Computed values

Crystal  System  Theory  Remark  Result
fcc Rh Σ3(112)[1-10] symmetric tilt GB with Ti solute  1.41 solute atoms per nm²  PBEsol  the same calculation in r2SCAN missed its lab check  E_seg at the most stable site (reference: most stable site in bulk Rh, negative = bound) -0.09 eV
interphase-boundary diffusion of Mo along coincidence-matched Rh(111)/O-terminated α-quartz SiO2(0001)  matched at 13:4 surface cells, rotated by 13.9°, SiO2 strained by -1.5% and -1.5%  PBEsol  the same calculation in r2SCAN missed its lab check; an idealized interface; metastable, as the host can rebuild around the defect; not relaxed in its magnetic state  segregation energy referenced to the solute's lowest-energy site in bulk Rh (negative values favor segregation) -1.08 eV
diffusion of Hf along the Rh(111)–α-Al2O3(0001) coincidence boundary, Al2O3 being Al-terminated  matched at 3:1 surface cells, rotated by 30°, Al2O3 strained by -2.2% and -2.2%  r2SCAN  this method missed its lab check; an idealized interface; the cell's two interfaces act on each other across the thin layer  segregation energy referenced to the solute's lowest-energy site in bulk Rh (negative values favor segregation) -1.15 eV
B diffusion along the coincidence-site-lattice interface between Rh(111) and Ti(0001)  matched at 16:13 surface cells, rotated by 13.9°, Ti strained by 1.6% and 1.6%  PBEsol  the same calculation in r2SCAN missed its lab check; an idealized interface; metastable, as the host can rebuild around the defect  segregation energy referenced to the solute's lowest-energy site in bulk Rh (negative values favor segregation) -0.30 eV
B diffusion along the coincidence interface of Rh(111) with Ti-terminated TiN(111)  matched at 16:13 surface cells, rotated by 13.9°, TiN strained by -0.4% and -0.4%  RPBE  the same calculation in r2SCAN missed its lab check; an idealized interface  segregation energy referenced to the solute's lowest-energy site in bulk Rh (negative values favor segregation) -0.29 eV